Computed values

compound, space group, case, functional, result, measured
Cs2PdF4, "C2/m, No. 12", -, r²SCAN+rVV10, theoretical density 4.87 g/cm³; energy relative to the most stable decomposition products 2 meV/atom; atomization energy per atom 3.77 eV per atom, -
KVP2S7, "C2, No. 5", -, r²SCAN, theoretical density 2.34 g/cm³; energy relative to the most stable decomposition products -26 meV/atom; atomization energy per atom 3.75 eV per atom, -
PbPdF4, "I4/mcm, No. 140", -, HSE, calculated bandgap energy 2.99 eV, -
Rb2Pb2S3, "I2_13, No. 199", -, r²SCAN+rVV10, theoretical density 4.58 g/cm³; energy relative to the most stable decomposition products 40 meV/atom; atomization energy per atom 3.36 eV per atom, -
CaZr2N2, "P-3m1, No. 164", -, r²SCAN, calculated bandgap energy 0.00 eV, -
TiWO4, "I4_1md, No. 109", -, r²SCAN+U fit to orders, spin-wave bandwidth from exchange constants fitted to magnetic orderings 139 meV; paramagnetic Curie temperature θp by total-energy mapping of magnetic orders 228 K, -
NbS4, "P-1, No. 2", -, HSEsol, calculated smallest valence-to-conduction band separation at the same k-point 1.60 eV; theoretical density 2.94 g/cm³; energy relative to the most stable decomposition products 24 meV/atom, "NbS4 (amorphous): density = 3.38 g/cm³ (mechanochemically prepared powder, gas pycnometry)"
CaGeN2, "R-3m, No. 166", -, r²SCAN, total magnetic moment per atom 0.00 μB per atom, -
LiLaSnP2, "R3m, No. 160", -, r²SCAN, ΔEf -0.88 eV per atom, -
Rb2PtAs2, "Cmcm, No. 63", -, HSE, largest local moment 0.21 Bohr magnetons; saturation magnetic polarisation Js 0.09 T, -
CsMgPdF5, "Pnma, No. 62", -, r²SCAN+rVV10, theoretical density 4.74 g/cm³; energy relative to the most stable decomposition products 20 meV/atom; atomization energy per atom 4.23 eV per atom, -
RbCrO2, R-3m, -, GGA-PBE, total magnetic moment per atom 0.00 μB per atom, -
Na2MgPdH6, "Fm-3m, No. 225", -, r²SCAN, total magnetic moment per atom 0.00 μB per atom, -
KHf3Te6, "R-3, No. 148", no spin, r²SCAN+rVV10, B0 21 GPa, -
A15 Zr3Au, -, species: InSb, r²SCAN, energy given off on taking up solid InSb 2.31 eV per formula unit of InSb; first-step InSb uptake by mass 13.7 %, -
S2O3Cl4, "P1, No. 1", -, rev-vdW-DF2, theoretical density 2.13 g/cm³, -